1 ML H(fcc)/Ru(0001), C atom (bonded to 3 H and N; one of 2 alike) of intact adsorbed 1,3-dimethylimidazol-2-ylidene, at a coverage of 0.99/nm² by PBEsol ΔSCF on r²SCAN+rVV10 geometries (remark: not checked against measurements; at best metastable, as a reacted form is lower; the hole is probably overscreened in this small cell) => core-level C 1s binding-energy shift (relative to C bonded to 3 H and N in gaseous IMe, after adding the adsorbate-free surface's work function) -0.58 eV
Si(110):H with a single H on every topmost Si atom, C atom (in CHF2; bonded to H and 2 F, and to Si of the surface) of reacted CF2 (turned into CHF2 (with H from the slab, on Si)), at a coverage of 0.80/nm² by PBEsol ΔSCF on r²SCAN+rVV10 geometries (remark: not checked against measurements; other products may be lower) => XPS chemical shift of C 1s vs. C bonded to 2 F in CF₂(g) -5.28 eV
α-cristobalite SiO₂ (101) with silanol number α_OH = 4.9 nm⁻² (single silanols), C atom (in C8H12HfNO2; bonded to 3 H and N; one of 2 alike) of the adsorbed product of the step O-Hf(C5H5)(NMe2)2* + HCOOH → O-Hf(C5H5)(NMe2)(O2CH)* + HNMe2 (earlier: HfCp(NMe2)3 binds at O-H and loses NMe2 as HNMe2), at a coverage of 0.61/nm² by PBEsol ΔSCF on r²SCAN+rVV10 geometries (remark: not checked against measurements; the product may have lower forms) => XPS C 1s chemical shift referenced to C bonded to 3 H and one N in gaseous tris(dimethylamido)cyclopentadienylhafnium 0.11 eV
clean Al(111), C atom (bonded to O, and to Al of the surface) of intact adsorbed CO, at a coverage of 0.91/nm² by PBEsol ΔSCF on r²SCAN+rVV10 geometries (remark: not checked against measurements) => C 1s core-electron binding energy shift (ΔCEBE) relative to C bound to O in an isolated CO molecule once the adsorbate-free substrate's work function is added -6.45 eV
clean Mo(110), C atom (in C4H4S; bonded to H, C and S, and to Mo of the surface) of reacted thiophene (rearranged), at a coverage of 0.89/nm² by PBEsol ΔSCF on r²SCAN+rVV10 geometries (remark: not checked against measurements; other products may be lower) => core-level C 1s binding-energy shift (relative to C bonded to H, C and S in gaseous thiophene, after adding the adsorbate-free surface's work function) -1.94 eV
SiO2 on the polar faces of 4H-SiC (model 3), C atom (bonded to 3 Si at 1.88 Å; 0.0 Å from the defect's centre; 0.4 Å into the amorphous SiO2 from the interface at the Si face (0001) of 4H-SiC) at a C dangling bond (backed by three Si, a C adatom on the hollow site) (charge -1; 0.4 Å into the amorphous SiO2 from the interface at the Si face (0001) of 4H-SiC) in a stack by r²SCAN ΔSCF on HSE06 geometries (remark: atoms' shifts narrowly missed their lab check; one small model of the interface; includes this model's interface dipole) => C 1s core-level shift relative to the mean binding energy inside defect-free 4H-SiC -1.94 eV
hydroxylated m-HfO₂(-111) with terminal and bridging OH coverages of 2.3 and 2.3 nm⁻², C atom (bonded to 4 F) of intact adsorbed CF4, at a coverage of 0.76/nm² by PBEsol ΔSCF on r²SCAN+rVV10 geometries (remark: not checked against measurements; less sure, as electrons probably drifted into a level that the hole pulls down) => XPS chemical shift of C 1s vs. C bonded to 4 F in CF₄(g) -0.86 eV
pristine RuAl (110) facet, C atom (in C2H5; bonded to 3 H and C, and to Ru of the surface; one of 2 alike) of reacted GaEt3 (split into C2H5Ga (on Al and Ru) and 2 × C2H5 (on Ru)), at a coverage of 1.00/nm² by PBEsol ΔSCF on r²SCAN+rVV10 geometries (remark: not checked against measurements; other products may be lower) => C 1s core-electron binding energy shift (ΔCEBE) from C bonded to 3 H and C in an isolated GaEt3 molecule, with the adsorbate-free slab's work function added -0.27 eV
Si₃N₄(0001) (β phase, NH₂: 6.0 nm⁻², NH: 6.0 nm⁻²), C atom (in C2H11AlHfN3; bonded to 3 H and Al; C-Al 2.00 Å) of the adsorbed product of the step Hf-N-H* + AlMe3 → Hf-N-AlMe2* + CH4 (earlier: HfCl4 binds at N-H and loses Cl as HCl, then NH3 replaces the grafted group's Cl with NH2, releasing HCl (three times)), at a coverage of 0.67/nm² by PBEsol ΔSCF on r²SCAN+rVV10 geometries (remark: not checked against measurements; the product may have lower forms) => C 1s CLS (reference: C bonded to 3 H and Al in TMAl gas) -2.38 eV
AlN(0001) with 75% NH₂ and 25% NH₃ on the top-layer Al sites, C atom (in C5HF6O2, which has no bond to the surface; bonded to 3 F and C; one of 2 alike) of reacted hexafluoroacetylacetone (enol) (split into C5HF6O2 (with no bond to the surface) and H (on N)), at a coverage of 1.00/nm² by r²SCAN ΔSCF on r²SCAN+rVV10 geometries (remark: not checked against measurements; the slab has an unscreened polarization field; other products may be lower) => C 1s core-electron binding energy shift (ΔCEBE) relative to isolated Hhfac (C attached to 3 F and C, bonds to non-H atoms of 1.34, 1.34, 1.34 and 1.52 Å) -3.25 eV, initial-state part of the C 1s shift (relative to C bonded to 3 F and C in gaseous Hhfac, 1.34, 1.34, 1.34 and 1.52 Å from its heavy neighbours) -2.18 eV, final-state (screening) part of the C 1s shift (relative to C bonded to 3 F and C in gaseous Hhfac, 1.34, 1.34, 1.34 and 1.52 Å from its heavy neighbours) -1.07 eV
bare W(110), C atom (in C2H5; bonded to 3 H and C, and to W of the surface) of reacted GaEt3 (split into C4H10Ga (on W) and C2H5 (on W)), coverage 0.88 per nm² by RPBE ΔSCF on r²SCAN+rVV10 geometries (remark: not checked against measurements; other products may be lower) => C 1s core-electron binding energy shift (ΔCEBE) from C bonded to 3 H and C in an isolated GaEt3 molecule, with the adsorbate-free slab's work function added -0.30 eV
Ir(111)-(2×2)-O (θ = 1/4, fcc sites), C atom (bonded to 3 H and C) of intact adsorbed (1,3-cyclohexadiene)(methylcyclopentadienyl)iridium, at a coverage of 0.98/nm² by RPBE ΔSCF on r²SCAN+rVV10 geometries (remark: not checked against measurements; the hole is probably overscreened in this small cell) => core-level C 1s binding-energy shift (relative to C bonded to 3 H and C in gaseous Ir(MeCp)(chd), after adding the adsorbate-free surface's work function) 0.96 eV
pristine GaAs (110) facet, C atom (in C2H5; bonded to 3 H and C) of reacted ZnEt2 (split into C2H5Zn (on As) and C2H5 (on Ga)), at a coverage of 0.74/nm² by r²SCAN ΔSCF on r²SCAN+rVV10 geometries (remark: not checked against measurements; other products may be lower) => core-level C 1s binding-energy shift (relative to C bonded to 3 H and C in gaseous ZnEt2) -1.06 eV, initial-state part of the C 1s shift (relative to C bonded to 3 H and C in gaseous ZnEt2) 0.45 eV, final-state (screening) part of the C 1s shift (relative to C bonded to 3 H and C in gaseous ZnEt2) -1.51 eV
bare Co(0001), C atom (in C2H6Si; bonded to 3 H and Si; one of 2 alike) of reacted SiMe3Cl (split into C2H6Si (on Co), CH3 (on Co) and Cl (on Co)), coverage 1.19 per nm² by PBEsol ΔSCF on r²SCAN+rVV10 geometries (remark: not checked against measurements; other products may be lower) => C 1s core-level shift relative to C bonded to 3 H and Si in gas-phase SiMe3Cl (adsorbate-free surface's work function added) -1.31 eV
bare Pt(111), C atom (in C9H9O3Ru; bonded to 2 H, C and Ru; C-C 1.43 Å, C-Ru 2.18 Å) of the adsorbed product of the step Ru(dmbd)(CO)3 → C9H9O3Ru* + H* (Ru(dmbd)(CO)3 dissociates at a C-H bond of one of the diene's methyls; dmbd = 2,3-dimethylbutadiene), coverage 0.94 per nm² by r²SCAN ΔSCF on r²SCAN+rVV10 geometries (remark: not checked against measurements; the program warned about the relaxation's electronic state; the product may have lower forms; a charge-transfer final state, so the main line may lie higher) => core-level C 1s binding-energy shift (relative to C bonded to 2 H, C and Ru in gaseous Ru(dmbd)(CO)3, after adding the adsorbate-free surface's work function) -0.13 eV, final-state (screening) part of the C 1s shift (relative to C bonded to 2 H, C and Ru in gaseous Ru(dmbd)(CO)3, after adding the adsorbate-free surface's work function) -2.06 eV
4H-SiC (P6₃mc), phosphorus incorporated on the silicon sublattice, 4H polytype, charge +1, on the Si site with 4 C at 1.88 to 1.89 Å, atom: C with 1 P at 1.82 Å and 3 Si at 1.92 to 1.93 Å, 1.8 Å from the defect by HSE06 ΔSCF on r²SCAN geometries (remark: such values missed their lab check) => ΔE_B(C 1s) relative to the same site in the perfect lattice 1.16 eV, C 1s core-level binding energy shift relative to the average over C sites in the perfect crystal 1.13 eV
OH-terminated amorphous InGaZnO₄ (6.9 OH nm⁻²), C atom (in a molecule with no bond to the surface; bonded to 3 H and Si; one of 6 alike) of intact adsorbed SiMe3(NHSiMe3), at a coverage of 0.86/nm² by HSE06 ΔSCF on r²SCAN+rVV10 geometries (remark: not checked against measurements; one small patch, and a learned potential made the glass; the surface is metastable, as it has a lower form) => core-level C 1s binding-energy shift (relative to C bonded to 3 H and Si in gaseous SiMe3(NHSiMe3)) -0.30 eV